Calculated properties

When ordered In$_{0.5}$Ga$_{2.5}$Te$_{2}$ in Cm is calculated with r2SCAN, the mean nearest-neighbour (NN) distance of indium for a coordination number of 6 is 3.004 Å and the mean nearest-neighbour (NN) distance of gallium for a coordination number of 6 is 2.954 Å.

We ran rVV10 on InGaSb2Se2Te4 in Pm and found that its mean nearest-neighbour (NN) distance of indium for a coordination number of 6 is 2.993 Å and its mean nearest-neighbour (NN) distance of gallium for a coordination number of 6 is 2.934 Å.

When InNbO$_{4}$ (indium niobium oxide) in C2/m is calculated with r2SCAN, the mean nearest-neighbour (NN) distance of indium for a coordination number of 6 is 2.177 Å.

We ran PBEsol on Y$_{6}$In$_{2}$GaP$_{3}$ (yttrium indium gallium phosphide) in C2/m and found that its mean nearest-neighbour (NN) distance of indium for a coordination number of 6 is 3.159 Å and its mean nearest-neighbour (NN) distance of gallium for a coordination number of 6 is 3.120 Å.

We ran r2SCAN on Al2InSe2S2 in Cm and found that its mean nearest-neighbour (NN) distance of indium for a coordination number of 6 is 2.721 Å and its mean nearest-neighbour (NN) distance of aluminum for a coordination number of 6 is 2.567 Å.

When Al1 In1 O7 Si2 in C2 is calculated with r2SCAN, the mean nearest-neighbour (NN) distance of indium for a coordination number of 6 is 2.221 Å and the mean nearest-neighbour (NN) distance of aluminum for a coordination number of 6 is 1.927 Å.